First-principles data

HISS+SOC gives ordered Cs₀.₇₅Rb₁.₂₅Se (Pm) (cell parameters taken from Cs₃Rb₅Te₄) a calculated band gap of 2.48 eV.
Stillinger-Weber (force field) gives ordered CdS₀.₂₅Se₀.₅Te₀.₂₅ (Pmm2) a bulk modulus of 51 GPa.
r²SCAN predicts that AgLiNaSb (F4̄3m) has a mean electron mass of 0.04 electron masses.
GGA-PBEsol gives In2TaAlB8 (P6/mmm) a calculated band gap of 0.00 eV.
r2SCAN+rVV10 gives Hf2InC (R-3m) an energy of formation of -0.85 eV per atom.
GGA-PBEsol predicts that Zn₂Cu₂MgSr (P3̄m1) has an energy of formation of -0.15 eV per atom.
MS-B86bl predicts that SnAg₂BeTe₄ (I4̄2m) (under +2.25% shear between [100] and [001]) has a density of states within about 0.2 eV of the Fermi level of 0.144 states/eV per atom.
HSE06+BSE predicts that MgCaRb₂F₆ (Fm3̄m) (1.5 GPa) has a binding energy of the lowest direct exciton of 1.410 eV and a refractive index at 589 nm with excitons of 1.520.
MACE-MPA-0+D3(BJ) (machine-learned potential) predicts that In3Ga2P2Sb3 (R3m) has a bulk modulus of 51 GPa.
r²SCAN gives HfAg₂BaSeS₃ (P1) a mean electronic relative permittivity of 6.054 and a long-wavelength refractive index (mean over directions) of 2.460.
r²SCAN gives Ni₅Ag (Cmmm) (remark: doubtful) a highest zone-centre vibration of the computed cell of 278.9 cm⁻¹.
r²SCAN gives GaAl4P2N3 (C2) a mean electronic relative permittivity of 6.598 and a long-wavelength refractive index (mean over directions) of 2.569.